{"formula": "[MoF(OH)5]²⁻ in aqueous solution", "case": "octahedral, spin multiplicity 3", "xc": "ωB97M-V/SMD//B3LYP-D4 with no outer waters", "Wiberg bond order from Mo to F": 0.44, "lowest Wiberg bond order from Mo to hydroxide": 0.50, "highest Wiberg bond order from Mo to hydroxide": 0.69}